We ran DFT-PBEsol on NaBC in P63/mmc (-1.5% biaxial strain in the (0001) plane) (remark: without LO-TO splitting) and found that its highest-frequency Γ mode without LO–TO splitting is 1135 1/cm.

When rhombohedral SnGe4 in R3m, no. 160 (at 6 GPa) is calculated with DFT-PBEsol, the calculated band gap E_g is 0.00 eV.

When rhombohedral Na2HfSeO6 in R-3, no. 148 is calculated with DFT-HSE06, the formation energy is -1.84 eV per atom.

In experiments on As2Se3 (amorphous) at ambient pressure, the optical gap is 1.7 eV (optical absorption edge). When As2Se3 in P-3m1 (at 1 GPa) is calculated with HSE06+D3 (remark: doubtful: two programs disagree under rev-vdW-DF2), the calculated band gap E_g is 0.89 eV.

When tetragonal Pd2Ni4ZnCd5 in I4/mmm, no. 139 (at 4.5 GPa) is calculated with PET-OMAD-S (machine-learned potential), the min. optical phonon freq. at Γ (imag. as negative) is 80.14 1/cm.

We ran DFT-HSE06 on hexagonal Y2ScAl6 in P6/mmm, no. 191 and found that its calculated band gap E_g is 0.00 eV.

We ran PBEsol on HSE06 bands+SOC on TeO3 in R-3c (-1.2% biaxial strain in the (0001) plane) and found that its directionally averaged electron mobility at 300 K is 109.6 cm²/(V s), its mean electron mobility in the plane of strain at 300 K is 99.01 cm²/(V s) and its electron mobility perpendicular to the strained plane at 300 K is 130.7 cm²/(V s).

When trigonal CoNiCuAl3 in P3m1, no. 156 (-1.6% (11-20) biaxial strain) is calculated with EAM (force field), the E(ε) − E(0) is 4.157 meV atom⁻¹ and the average in-plane stress (tensile positive) is -3.313 GPa.

We ran SOGGA11 on cubic WMoNiAl in F-43m, no. 216 and found that its min. optical phonon freq. at Γ (imag. as negative) is 146.4 1/cm.

We ran DFT-PBEsol on tetragonal Co4Ni4AsP3 in I4mm, no. 107 and found that its max. Γ phonon freq. (computed cell) is 474.8 1/cm and its mixing energy relative to CoNiP and CoNiAs in the P4/nmm structure is 8.423 meV atom⁻¹.

When orthorhombic ZrMoN in Pmn2_1, no. 31 is calculated with BEEF-vdW, the cell volume per atom is 14.0 A^3/atom.

We ran vdW-DF-C09 on trigonal MoGeC2 in P3m1, no. 156 (remark: doubtful: it includes the strain energy of another functional's geometry) and found that its formation energy is 0.52 eV per atom.

When monoclinic BiSBr in P2_1/m, no. 11 ((100) biaxial strain, ε_∥ = +1.6%, ε_⊥ = 0) is calculated with MACE-MPA-0+D3(BJ) (machine-learned potential), the min. optical phonon freq. at Γ (imag. as negative) is 39.81 1/cm.

When tetragonal BSi2P in I-42d, no. 122 is calculated with r2SCAN+rVV10 (remark: doubtful: it includes the strain energy of another functional's geometry), the formation energy is -0.21 eV per atom.

Measurements on unstrained C (hexagonal graphite, P63/mmc) find a highest zone-centre phonon of 1588 cm⁻¹ (298 K, E1u mode, infrared-active, infrared reflectance). When graphite (C) in P6_3/mmc, no. 194 (+2% uniaxial strain parallel to [1-100]) is calculated with vdW-DF3-opt1 (remark: doubtful; without LO-TO splitting), the highest-frequency Γ mode without LO–TO splitting is 1556 1/cm.

We ran DFT-PBEsol on rhombohedral KNO3 in R3m, no. 160 and found that its average electron effective mass is 2.53 mₑ.

When cubic Cs2SiCl6 in Fm-3m, no. 225 is calculated with DFT-HSE06, the calculated lowest direct band-gap energy E_dir is 4.895 eV.

We ran DFT-HSE06 on tetragonal CdAl2S4 in I4/m, no. 87 and found that its max. Γ phonon freq. (computed cell) is 497.2 1/cm.

We ran DFT-HSE06 on tetragonal Cs2MgI2Cl2 in I4/mmm, no. 139 (-0.75% uniaxial strain parallel to [100]) and found that its cell volume per atom is 37.9 A^3/atom.

When AlHfPd2 in P4/mmm is calculated with DFT-r2SCAN, the DOS near E_F (about ±0.2 eV) is 0.698 states/eV per atom, the Fermi-surface average of v_F is 4.685 10⁵ m/s, the intraband plasma frequency ω_p (isotropic average) is 6.196 eV, the free-carrier plasma energy in the ab plane is 6.704 eV, the free-carrier plasma energy in the c direction is 5.028 eV and the ⟨ρλ⟩ (orientational average) is 8.069 10⁻¹⁶ Ω m².

When rhombohedral Ba2CaTa2O8 in R-3m, no. 166 is calculated with DFT-PBEsol (remark: doubtful), the orientationally averaged effective hole mass (harmonic average) is 2.842 mₑ.

When L21 TiCo2Ge (+1% (110) biaxial strain) is calculated with PET-OMat-S (machine-learned potential) (remark: without LO-TO splitting), the highest-frequency Γ mode without LO–TO splitting is 249 1/cm.

We ran DFT-r2SCAN on tetragonal LiCaP in P4/nmm, no. 129 and found that its a is 4.145 Å, its lattice parameter c is 6.688 Å, its volumetric mass density is 2.254 g/cm³ and its mean nearest-neighbor separation is 2.701 Å.

We ran GAM on monoclinic Na4PdPtSe4 in Cm, no. 8 (remark: doubtful: it includes the strain energy of another functional's geometry) and found that its formation energy is -0.62 eV per atom.

When hexagonal BaPt3Cu2 in P6/mmm, no. 191 is calculated with DFT (LDA), the DOS near E_F (about ±0.2 eV) is 0.458 states/eV per atom.

When rhombohedral CdZn4S3Se2 in R3m, no. 160 is calculated with MACE-MPA-0 (machine-learned potential), the Hill-averaged shear modulus G_H is 24.82 GPa, the aggregate Young's modulus Y (VRH) is 65.29 GPa, the C11 is 93.03 GPa, the C12 is 44.62 GPa, the C13 is 35.44 GPa and the C33 is 113.5 GPa.

We ran HISS+SOC on hexagonal HfNbCSb in P6_3mc, no. 186 and found that its DOS near E_F (about ±0.2 eV) is 0.182 states/eV per atom.

We ran DFT-PBEsol on rhombohedral Mo2WB6 in R-3m, no. 166 (remark: without LO-TO splitting) and found that its highest-frequency Γ mode without LO–TO splitting is 899 1/cm.

In the lab, unstrained SrWO4 (scheelite, I41/a) shows a refractive index of 1.9267 (single crystal, at 435.8 nm, in the basal plane, minimum deviation prism). When tetragonal SrWO4 (+1.5% [110] uniaxial strain, lateral dimensions fixed) is calculated with DFT-PBEsol, the min. optical phonon freq. at Γ (imag. as negative) is 70.81 1/cm, the ⟨ε_∞⟩ is 3.588 and the directionally averaged long-wavelength refractive index is 1.894.

We ran DFT-r2SCAN on IrN2 in Pnnm (remark: without LO-TO splitting) and found that its highest-frequency Γ mode without LO–TO splitting is 945 1/cm.

We ran DFT-HSE06 on orthorhombic Cs2Na2HfTe4 in C222, no. 21 (remark: without LO-TO splitting) and found that its highest-frequency Γ mode without LO–TO splitting is 213 1/cm.

When In5AlP4Sb2 in P3m1 is calculated with WC (remark: doubtful: it includes the strain energy of another functional's geometry), the formation energy is -0.15 eV per atom.